DFT results

copper chromium disulfide (CuCrS2) (space group R3m), (11-20) facet, 5.2 Å film
functional: PBE
magnetic moment: 0.75 μB/atom

V2CB, (110) film, about 8 Å thick ({100} on the underlying cubic axes), with Cr for the outermost V
functional: PBEsol
magnetic moment: 0.01 μB/atom

Fe2SeTe(11-20) (space group P-6m2), 5.8 Å film
functional: PBE
magnetic moment: 0.86 μB/atom

L10 NiFe (space group P4/mmm), (110) surface, 8.9 Å film
functional: PBE
magnetic moment: 1.71 μB/atom

MnFeNi2 (space group I-4m2), (100) surface, 7.0 Å film
functional: LDA
remark: not the ground state; doubtful
magnetic moment: 0.88 μB/atom

MgCoF4 (space group Cmmm)
functional: PBE
magnetic moment: 0.50 μB/atom

TiVO4(100) (space group I-4m2), 5.7 Å film
functional: PBE
magnetic moment: 0.14 μB/atom

Li2ReCl6 (space group R-3), sheet, 2 layers
functional: LDA
magnetic moment: 0.33 μB/atom

alpha-elemental iron(001), 12.6 Å film
functional: PBEsol
magnetic moment: 2.33 μB/atom

cobalt monoaluminide (CoAl) (space group R-3m), (11-20) facet, 8.0 Å film
functional: PBEsol
magnetic moment: 0.34 μB/atom

ThCr2Si2-type CeNi2As2
functional: PBEsol
magnetic moment: 0.04 μB/atom

FeC2N2S2 (space group C2/m), sheet, 2 layers
functional: PBEsol
magnetic moment: 0.56 μB/atom

CoFe, (110) film, about 8 Å thick, with Al for the outermost Fe
functional: r²SCAN
magnetic moment: 1.41 μB/atom

Fe2Co3 (space group I4/mmm)
functional: PBEsol
magnetic moment: 2.13 μB/atom

ZnCdCr4S8 (space group F-43m)
functional: PBEsol
magnetic moment: 0.86 μB/atom

Fe3Co2, (0001) film, about 8 Å thick ({111} on the underlying cubic axes), with Pd for the outermost Co
functional: PBE
magnetic moment: 2.07 μB/atom

rhombohedral bismuth iron oxide (space group R3c)
functional: PBE
remark: not the ground state; doubtful
magnetic moment: 0.89 μB/atom
lab value: BiFeO3 (perovskite): saturation moment per atom 0.01 μB (in a saturating field, 5 K, weak ferromagnetism of canted antiferromagnet, epitaxial film, SQUID magnetometry)

Ti3Cr2N5(100) (space group C2/m), 12.8 Å film
functional: PBEsol
magnetic moment: 0.31 μB/atom

dhcp Co (space group P63/mmc), (0001) surface, 4.0 Å film
functional: WC
magnetic moment: 1.67 μB/atom

tricobalt boride (Co3B) (space group Pnma), (100) facet, 7.6 Å film
functional: PBEsol
magnetic moment: 0.90 μB/atom

Be3FeCoZn3 (space group P-4m2)
functional: LDA
magnetic moment: 0.21 μB/atom

iron diantimonide (FeSb2), (010) film, about 13 Å thick, with As for the outermost Sb
functional: WC
magnetic moment: 0.32 μB/atom

vanadium(IV) oxide(B)
functional: r²SCAN
magnetic moment: 0.33 μB/atom

Hf3Fe3Pb2Ge (space group P-6)
functional: MS2
magnetic moment: 0.54 μB/atom

CoC2N2S2 (space group C2/m), sheet, 2 layers
functional: LDA
magnetic moment: 0.14 μB/atom

La2NiS4 (space group I4/mmm), (100) surface, 7.0 Å film
functional: PBE
magnetic moment: 0.14 μB/atom

B2 NiMn
functional: WC
magnetic moment: 2.15 μB/atom

Ti2Co3Al3(11-20) (space group R3m), 5.5 Å film
functional: r²SCAN
remark: doubtful
magnetic moment: 0.68 μB/atom

Fe3Co(010) (space group Cmmm), 6.0 Å film
functional: PBEsol
magnetic moment: 2.43 μB/atom

Ru, (001) film, about 10 Å thick, with Co for the outermost Ru
functional: PBE
remark: doubtful
magnetic moment: 0.69 μB/atom

CoNiB(010) (space group Ima2), 9.8 Å film
functional: PBEsol
magnetic moment: 0.16 μB/atom

MnFe2Pd3Ni6 (space group Pm)
functional: optB88-vdW
magnetic moment: 1.17 μB/atom